Computed values

B diffusion along the Σ3(112)[1-10] symmetric tilt GB in fcc Ir
functional: DFT (r2SCAN)
remark: this method missed its lab check
segregation energy relative to the most stable site in bulk Ir (negative = favourable): -1.59 eV